Simulation summary

self-diffusion along the boundary of an hcp Ru (101̄2)[12̄10] symmetric tilt bicrystal / r2SCAN meta-GGA (remark: this method missed its lab check; may depend on the cell's width) / ruthenium self-interstitial migration barrier, [101̄1̄] direction: 1.32 eV